Simulation summary

| compound | symmetry | method | m*_DOS (electrons) [m0] | conduction-band effective DOS at 300 K [cm⁻³] | CB1–CB2 separation [eV] | effective mass of a hole (m*h) [m0] | hole density-of-states effective mass [m0] | effective density of states for holes at T = 300 K [cm⁻³] |
|---|---|---|---|---|---|---|---|---|
| Cs2NbBrCl6 | P-1 | r2SCAN+rVV10 | 5.5 | 3.3e+20 | 0.00 | 3.8 | 7.9 | 5.6e+20 |
| FrGeAt3 | R3m | r2SCAN+rVV10 | 0.49 | 8.5e+18 | 0.30 | 0.17 | 0.19 | 2e+18 |